Computed values

formula & space group & method & remark & enthalpy of mixing ΔH_mix from the R-3m end members Ba3Nb2O8 and Pb3Nb2O8 [meV per atom] \\
\hline
Ba2PbNb2O8 & R-3m & MACE-MPA-0 (machine-learned potential) & doubtful: the cell and its end members may not have kept one structure & 9.767 \\
rhombohedral BaPb2Nb2O8 & R3m & TM & doubtful: the cell and its end members may not have kept one structure & 6.949 \\